DFT results

ωB97X-D3(BJ) gives the reaction of WOCl3I with HI to form WOCl2I2 and HCl in the gas phase a length of the reacting W–Cl bond in the first reactant of 2.28 Å, a BO_Mayer(W–Cl) of the reacting bond in reactant 1 of 1.09, a net charge on the W atom in reactant 1 by Hirshfeld partitioning of 0.63 e, a r(H-I) for the reacting bond of reactant 2 of 1.61 Å and a Mayer bond order in reactant 2 of the H–I bond involved in the reaction of 0.99.

r2SCAN+rVV10 predicts that a surface Co atom (bonded to 5 Si, and to O of the adsorbate; 0.5 Å below the adsorbate-free surface's top heavy atom) beside reacted RuO4 (split into O3Ru (on Co and Si) and O (on Co and Si)) on bare CoSi2(111), ending in a Si-Co-Si trilayer (coverage 0.91 per nm²) (remark: other products may be lower) has a d_min(Co–Si) of 2.29 Å, a longest Co-Si bond distance of 2.39 Å and a distance from surface Co to the bonded O atom of the adsorbate of 1.90 Å.

rev-vdW-DF2//r2SCAN+rVV10 predicts that the reaction Sr* + F* + HI(g) → SrI* + HF(g) at a top Sr atom (originally bonded to 7 F) on SrF2(111) (1.29 nm² surface cell) (remark: not checked against measurements) has a reaction energy of ligand uptake of -0.11 eV.

PBEsol on HSE06 geometries gives a S–Pt defect pair (S_{Si}–Pt_{Si}) in Si (charge -1, spin 1/2, about Cs symmetry, nucleus: Si with 3 Si at 2.34 to 2.52 Å, 1 S at 2.66 Å and 1 Pt at 2.79 Å, 2.79 Å from the atom with the most spin) (remark: this charge is never the stable one) an atomic spin population (Voronoi partitioning) of 0.010 electrons.